Computed values

r2SCAN predicts that a (001)-oriented MoC surface (Immm) (slab: large) has a r²SCAN adsorption energy of H2O of -0.29 eV. r2SCAN predicts that the (311) surface of MgRuAl2 (Fm-3m) has an E_surf of 1.16 J m-2. r2SCAN gives a (010)-oriented Co3Si surface (Cmmm) an E_surf of 1.92 J m-2. RPBE predicts that a (112)-oriented LaPtGe surface (I41md) has a RPBE ΔE_ads(*H) of -0.32 eV, a DFT-RPBE CH3 adsorption energy of 0.67 eV and a RPBE adsorption energy difference ΔE_H − ΔE_CH3 of -0.98 eV. r2SCAN predicts that Ta28O33 (P4/mmm) has a density ρ of 11.09 g/cc, an energy above the convex hull of competing phases of 95 meV per atom, a cohesive energy of the solid of 7.46 eV atom⁻¹ and an electronic density of states at the Fermi level N(EF) of 0.22 per eV per atom. r2SCAN predicts that Rb2Mg3Mo6O16 (P63/mmc) has a B0 of 116 GPa. r2SCAN gives ordered Cd0.5Zn0.5SnO3 (P-1) an energy above the convex hull of competing phases of 28 meV per atom. r2SCAN+rVV10 gives Ag2SnCl4 (I4/mmm) a density ρ of 4.63 g/cc and a cohesive energy of the solid of 3.00 eV atom⁻¹. r2SCAN gives BaTi6Tc4Bi2 (P4/mmm) a net magnetization of 0.00 Bohr magnetons per atom. r2SCAN predicts that a (021)-oriented C49 HfGe2 surface has an E_surf of 1.04 J m-2. r2SCAN gives a (201)-oriented ZnSi3C2N2 surface (P-4m2) (remark: may be polar) an E_surf of 2.89 J m-2. r2SCAN+rVV10 gives BaSr3Te2Se2 (P4/nmm) a volume per atom of 35.2 Å^3/atom.